Calculated properties

[SCAN] LuHOSe (P21/m), (010) surface, 7.8 Å film: ionization potential = 5.2 eV